amorphous oxide of Ga and Zn in the atomic ratio 1:5, Zn atom (bonded to 4 O; 3.49 Å from the defect) at an O vacancy holding two H (charge 0; as two H on metals; the missing O was bonded to 4 Zn; nearest metals Zn at 2.0 Å, Zn at 2.1 Å, Zn at 2.4 Å, Zn at 2.8 Å and Zn at 2.9 Å) by r2SCAN (remark: not checked against measurements; a learned potential made the glass; includes a lasting rearrangement of the glass; with the core hole its sign may differ) → ΔEB(Zn 1s, initial state) with respect to the pristine-film Zn average 0.07 eV, defect-induced initial-state shift in the Zn 1s binding energy of the same atom -0.30 eV